When perovskite BaTiO3 with 1 Zn for Ti and 1 O vacancy in 8 formula units (lowest arrangement found, stress-free, space group Cm, pseudocubic axes a ≤ b ≤ c) is calculated with DFT (PBEsol) (remark: not checked against measurements; includes local shifts around the defects), the average polar displacement of Ti along a is 0.056 Å, the site-averaged Ti polar displacement δb is 0.056 Å and the mean polar displacement Δ_Ti along c is 0.068 Å.